Within GGA-PBE, Mg₂SF₂ [P3̄m1] is found to have a ΔHf of -2.5 eV atom⁻¹.

Within r²SCAN+U, ZnV2O6 [C2] is found to have a ΔHf of -2.2 eV atom⁻¹.

Al₆Fe₆Zr [Immm] was studied in r²SCAN, where its ΔHf equals -0.3 eV atom⁻¹.

Measurements on CaO2H2 (portlandite, P-3m1) find a formation enthalpy of -235.8 kcal/mol (298 K). CaO₂H₂ [Pca2₁] was studied in r²SCAN+D3, where its ΔHf equals -2.0 eV atom⁻¹.

Within GGA-PBE, BaUN3 [Pm-3m] is found to have a ΔHf of -1.0 eV atom⁻¹.

Within r²SCAN+rVV10, Cs3CuPb2Ge2 [Pmmn] is found to have a ΔHf of -0.2 eV atom⁻¹.

Within r²SCAN, Al₃Pd₄RhLi₂ [R3̄m] (ISPIN = 1) is found to have a ΔHf of -0.9 eV atom⁻¹.

ZrCoP [Pnma] was studied in GGA-PBE, where its ΔHf equals -1.2 eV atom⁻¹.

Within r²SCAN+rVV10, C15 Bi₂K is found to have a ΔHf of -0.4 eV atom⁻¹.

RbF3 [I4/mcm] was studied in PBE0, where its ΔHf equals -1.3 eV atom⁻¹.

Sr2FeO4 [Cmce] was studied in r²SCAN+U, where its ΔHf equals -2.5 eV atom⁻¹.

ZrMgF₆ [R3̄] was studied in r²SCAN0, where its ΔHf equals -4.1 eV atom⁻¹.